{"formula": "thermal ALD of ScSi on Sc/Si-terminated ScSi(010) (axes c < a < b) from Sc(MeCp)3, then SiH2Cl2", "case": "doses: 10 Pa for 2 s then 100 Pa for 10 s, with 5 s purges", "xc": "a mean-field microkinetic model on rev-vdW-DF2 (worse than guessing on published processes)", "remark": "this model missed its lab check; the model has no silicide that is richer in Si; growth from the precursor alone may be false; the precursor already loosens a ligand as it lands; the model has no sink for the precursor's carbon, so any that stays limits growth; no growth of ScSi, with solid C favoured; that may be false, as this functional puts deposition too far uphill", "net Sc growth per cycle (400 °C) [atoms/nm²]": 0.00}